Q: What does HSE06 give for interstitial H near the interface of ZrO2/SiO2 on Si(001) (0.4 Å into the amorphous ZrO2 from interface 2, the first interface of SiO2 with ZrO2, bonded to 1 O at charge +1, bonded to 2 Zr at charge -1, Fermi level at the VBM of Si, against H2 molecules) (remark: one site in one model; its depth differs with its charge; not checked against measurements)?
A: The defect formation energy in charge state -1 is 0.82 eV.

Task: estimate the rev-vdW-DF2 result for the band of the bend of OH bonded to Hf and O (the higher in wavenumber of 2 such; one mode per cell) at the reacting site after the step O-HfCl3* + H2O2 → O-HfCl2(OOH)* + HCl (earlier: HfCl4 binds at O-H and loses Cl as HCl) on α-cristobalite SiO2(101) with 4.9 single silanols per nm² (1.6 nm² cell) (remark: not checked against measurements; the product may have lower forms).
Answer: I_IR per cell (E ⊥ surface) 11 km/mol

Q: What does HISS give for an O vacancy near the interface of orthorhombic HfO2(100) on amorphous Al2O3 (1.0 Å into the amorphous Al2O3 from interface 2, at a site bonded to 2 Al + 1 Hf, Fermi level at the VBM of orthorhombic HfO2, against O2 molecules) (remark: one site in one model; a lower structure may be missing; not checked against measurements)?
A: The defect formation energy in charge state +2 is -1.74 eV.

Task: estimate the r²SCAN on r²SCAN+rVV10 geometries result for a surface N atom (bonded to 3 Al, and to B of the adsorbate; 0.1 Å above the adsorbate-free surface's top heavy atom) beside reacted BF3 (split into BF2 (on Al and N) and F (on Al)) on pristine AlN (10-10) facet (coverage 1.08 per nm²) (remark: other products may be lower).
Answer: Bader effective charge of nitrogen in the ground state -2.35 e and Bader charge on N in the core-hole state, including the charge of the hole -1.75 e

Q: What does r²SCAN give for C on O's site next to La on Zr's site in monoclinic ZrO2 in P21/c (in its lowest form at each charge) (remark: the supercell may bias an open shell's anisotropy; not checked against measurements)?
A: The minimum principal component of the elastic dipole tensor for q = 0 (positive = expansive) is 15.3 eV, the middle principal value of the elastic dipole tensor P_ij at q = 0 (positive = expands the crystal) is 22.3 eV and the largest principal value of the elastic dipole tensor in charge state 0 (positive for lattice expansion) is 30.0 eV.

Task: estimate the PBEsol on HSE06 geometries result for Zr on Hf's site next to interstitial O in monoclinic HfO2 in P21/c (charge +1, spin 1/2, about C1 symmetry, nucleus: O with 1 O at 1.37 Å, 2 Hf at 2.17 to 2.34 Å and 1 Zr at 2.29 Å, 1.37 Å from the atom with the most spin) (remark: this charge is never the stable one).
Answer: Fermi contact hyperfine coupling a_iso of ¹⁷O -9.11 MHz, anisotropic part b of the ¹⁷O hyperfine interaction (A∥ = a_iso + 2b) -27.2 MHz, C_Q(¹⁷O) -14.4 MHz and Voronoi spin population of the atom 0.146 electrons

Task: estimate the dielectric-dependent r²SCAN hybrid on r²SCAN geometries result for aluminum on the zinc sublattice at a threading edge dislocation with b = 1/3⟨11-20⟩ in hexagonal ZnO in P63mc (Burgers vector 1/3⟨11-20⟩, line along [0001], glide plane (1-100), core structure: 8 ring, one defect per 10.4 Å of line) (remark: the same calculation in r2SCAN missed its lab check in Si).
Answer: defect–dislocation binding energy for q = +1, positive for attraction 0.46 eV

Task: estimate the LC-ωPBE-D3(BJ)/SMD//B3LYP-D4 result for the aqueous cleavage of the In-O bond of In(OH)2(H2O)-OIn(OH)2(H2O) (a cluster model of In2O3) by water (helped by NH3) (3 further explicit waters, etchant at 1 mol/L, hydrolysis) (remark: this method missed its lab check; the change with temperature is unreliable; rough, as its top isn't a saddle; the metal has fewer neighbors than in many solids, so may react far more easily than its film; the metal may hold too few waters; ωB97M-V's barriers on metals are below measured ones; forms with a further bridge, which can be much lower, were left out).
Answer: log10 of the Eyring rate constant per bond (s⁻¹) at 80 °C and 1 M etchant 8.0

Task: estimate the RPBE//rev-vdW-DF2 result for the reaction Co(iPr-dad)2* → Co(CH3CH(CH3)NCHCNCH(CH3)CH3)(iPr-dad)* + H* on Co/Si-terminated CoSi(100) precovered with 2.6 CH3 per nm² (1.56 nm² cell, iPr-dad: 1,4-diisopropyl-1,4-diazabutadiene).
Answer: TS energy shift, covered minus clean surface, gas-referenced 0.48 eV

Task: estimate the ωB97M-V//ωB97X-D3(BJ) result for the gas-phase abstraction reaction between Mo(N(CH3)2)4 and CH3 producing Mo(CH3NCH2)(N(CH3)2)3 plus CH4 (remark: this method missed its lab check on activation energies).
Answer: enthalpy of the doublet transition state relative to the separated reactants at 298 K 3.6 kJ mol⁻¹

Task: estimate the PBEsol ΔSCF on r²SCAN+rVV10 geometries result for a surface P atom (bonded to In, and to F and Cl of the adsorbate; 1.8 Å above the adsorbate-free surface's top heavy atom) beside reacted ClF3 (split into Cl (on In and P), 2 × F (on In) and F (on P)) on pristine InP (110) facet (coverage 0.68 per nm²) (remark: its lab check passed, but had no case like this; other products may be lower; less sure, as electrons probably drifted into a level that the hole pulls down).
Answer: P 2p3/2 BE (vs. E_vac of the adsorbate-free surface, one-point calibration to experiment) 136.50 eV and P 2p3/2 BE shift from the substrate signal 2.99 eV

Task: estimate the RPBE//rev-vdW-DF2 result for the surface reaction RhCl(CO)2(ads) → Rh(CO)2(ads) + Cl(ads) on Al/Rh-terminated RhAl(110) initially covered with 11.9 H adatoms per nm² (1.01 nm² cell) (remark: the barrier may be too high, as the path starts above the reactants' lowest state; the saddle has no imaginary mode on a rigid slab).
Answer: activation energy from the adsorbed reactant 0.50 eV and E_TS − E(gas-phase reactant) -1.16 eV